DFT (r2SCAN) gives O6 Si2 Ti1 (C2/c) a DOS effective mass m$_{d}$* of the conduction band of 16 m0, a CB effective density of states at 300 K of 1.6e+21 cm⁻³, a CB1–CB2 separation of 0.05 eV, a m$_{h}$* of 2.7 m0, a hole density-of-states effective mass of 5.8 m0 and a N$_{v}$ at 300 K of 3.5e+20 cm⁻³.

r2SCAN+U predicts that F9 Fe1 K3 Zn2 (C2/m) has a formation energy of -2.83 eV atom⁻¹.